Calculated properties

We ran optB88-vdW//r2SCAN+rVV10 on the reaction [C6H13S]* + Ru(EtCp)2 → EtCp* + [C6H13S]Ru(EtCp) (Ru(EtCp)2 = bis(ethylcyclopentadienyl)ruthenium) at a full inhibitor layer of hexanethiol (bound by HexSH → C6H13S* + ½ H2; 5.7 per nm²), less one molecule per cell, on clean ruthenium (0001) surface (simulation cell cross-section 1.57 nm²) (remark: not checked against measurements; an inhibitor lifts off the surface, over an unknown barrier; includes a rearrangement of the surface; the top may be a constrained point on the way into the layer) and found that its transition-state energy relative to the separated reactants is 2.90 eV.
When the reaction [C4H10O2Si]H* + HfCp(NMe2)3 → [C4H10O2Si]Hf(C5H5)(NMe2)2* + HNMe2 (HfCp(NMe2)3 = (cyclopentadienyl)tris(dimethylamido)hafnium) at a full inhibitor layer of butyltrihydroxysilane (bound by Si(nBu)(OH)3 + H* → SiC4H11O2* + H2O; 2.8 per nm²), less one molecule per cell, on amorphous SiO2 with 4.1 OH per nm² (1.45 nm² cell) is calculated with rev-vdW-DF2//r2SCAN+rVV10 (remark: not checked against measurements; one patch of a glass that a learned potential made; the slab has a lower form), the transition-state energy relative to the separated reactants is -0.89 eV, the final-state energy with products adsorbed, relative to reactants at infinite separation is -1.80 eV and the ΔE_r for non-interacting reactants going to non-interacting products is -1.28 eV.
We ran optB88-vdW//r2SCAN+rVV10 on the reaction [C2H3O2]* + Mo(NtBu)2(NMe2)2 → NMe2* + [C2H3O2]Mo(NtBu)2(NMe2) (Mo(NtBu)2(NMe2)2 = bis(tert-butylimido)bis(dimethylamido)molybdenum) at a full inhibitor layer of acetic acid (bound by AcOH + NH2* → C2H3O2* + NH3; 4.3 per nm²), less one molecule per cell, on amorphous Si₃N₄ surface with 4.3 NH₂ nm⁻² and 4.3 NH nm⁻² (simulation cell cross-section 1.16 nm²) (remark: not checked against measurements; an unconfirmed saddle; its edge-sharing tetrahedra may be unusually reactive; one patch of a glass that a learned potential made; the slab has a lower form) and found that its transition-state energy relative to the separated reactants is 1.05 eV and its E_TS − E_IS, with the adsorbed state as initial state (IS) is 2.31 eV.
We ran rev-vdW-DF2//r2SCAN+rVV10 on the reaction AlMe2(OiPr) → AlC4H10O* + CH3* (AlMe2(OiPr) = isopropoxodimethylaluminium) at a full inhibitor layer of aniline (bound by aniline → C6H6N* + ½ H2; 2.0 per nm²), less one molecule per cell, on clean tungsten (110) surface (simulation cell cross-section 1.48 nm²) (remark: not checked against measurements; from a constrained structure, not a true saddle) and found that its transition-state energy relative to the separated reactants is -2.55 eV and its E_TS(inhibited) − E_TS(uninhibited), each at its best site is 0.00 eV.